Q: What does GGA-PBE give for HfGe2TiO8 in #21?
A: The highest zone-center phonon frequency of the computed cell is 810.1 cm-1.